DFT results

We ran AM05 on Cu5PO4Te [P4/nmm] and found that its directional harmonic mean hole mass ⟨1/mh*⟩⁻¹ is 0.637 m₀.
We ran mBEEF on KAlS2 [C2] (remark: doubtful) and found that its directional harmonic mean hole mass ⟨1/mh*⟩⁻¹ is 2.714 m₀.
We ran PBEsol on Sc2SSe2 [Immm] and found that its directional harmonic mean hole mass ⟨1/mh*⟩⁻¹ is 0.292 m₀.
We ran r2SCAN on La2Nb2SiO9 [C2/m] (remark: doubtful) and found that its directional harmonic mean hole mass ⟨1/mh*⟩⁻¹ is 3.476 m₀.
We ran SCAN on CaPdO3 [P63/mmc] and found that its directional harmonic mean hole mass ⟨1/mh*⟩⁻¹ is 2.044 m₀.
We ran HLE17 on Mg2CdZnTe4 [Cm] (-1% uniaxial strain along [001]) and found that its directional harmonic mean hole mass ⟨1/mh*⟩⁻¹ is 0.478 m₀.
We ran AM05 on Ga2Al3N5 [Imm2] (remark: doubtful) and found that its directional harmonic mean hole mass ⟨1/mh*⟩⁻¹ is 0.871 m₀.
When C5RuSe5 [C2/c] (external pressure of 4 GPa) is calculated with PBEsol, the directional harmonic mean hole mass ⟨1/mh*⟩⁻¹ is 0.932 m₀.
We ran PBEsol on Cu2CdSiTe4 [Aem2] (remark: doubtful: the gap is so narrow that the bands may be inverted) and found that its directional harmonic mean hole mass ⟨1/mh*⟩⁻¹ is 0.096 m₀.
We ran TASK on HfSe2 [Pca21] and found that its directional harmonic mean hole mass ⟨1/mh*⟩⁻¹ is 0.314 m₀.
We ran r2SCAN+D3(BJ) on C16H8Se3 [P212121] and found that its directional harmonic mean hole mass ⟨1/mh*⟩⁻¹ is 3.816 m₀.
When Cs2AuBi [Cmcm] is calculated with MS2, the directional harmonic mean hole mass ⟨1/mh*⟩⁻¹ is 1.343 m₀.